DFT results

InGaZnO4 (amorphous, quench rate = 270 K/ps), In atom (bonded to 6 O; 3.90 Å from the defect) at an O vacancy holding one H (charge -1; as H on metal; the missing O was bonded to 1 In, 1 Ga and 2 Zn; nearest metals Zn at 1.7 Å, Zn at 1.8 Å, Ga at 1.8 Å, In at 2.6 Å and Zn at 3.3 Å) by DFT-r2SCAN (remark: such values missed their lab check, which had only other elements; a learned potential made the glass; it may ionize in a larger cell; metals trap two of the electrons, and in HSE06 such forms are almost never as stable as charge +1) => ¹¹⁵In nuclear quadrupole coupling constant (C_Q) -149 MHz, EFG tensor asymmetry 0.65